Calculated properties

A Zn atom (bonded to 4 O at 1.95 to 2.02 Å) in amorphous In-Ga-Zn oxide (In:Ga:Zn = 2:1:3) (defect-free, quenched sample 5) was studied in HSE06 on r2SCAN geometries (remark: such values missed their lab check; a learned potential made the glass), where its ⁶⁷Zn quadrupole coupling C_Q (eQV_zz/h) equals 20.0 MHz.
Within r²SCAN, a Zn atom (bonded to 4 O; 2.40 Å from the defect) at interstitial H (charge +1; as a hydroxyl; nearest metals Zn at 2.3 Å, Zn at 2.4 Å, Ga at 2.8 Å, Zn at 3.1 Å and Ga at 3.2 Å) in amorphous 1:1:2 indium-gallium-zinc oxide (remark: such values missed their lab check; a learned potential made the glass) is found to have a ⁶⁷Zn quadrupole coupling C_Q (eQV_zz/h) of 26.8 MHz and a quadrupole asymmetry parameter η of 0.62.